Simulation summary

DFT-LDA predicts that AlInPt₂Zn₄ [P-6m2, hexagonal] has a formation energy of -0.4 eV per atom.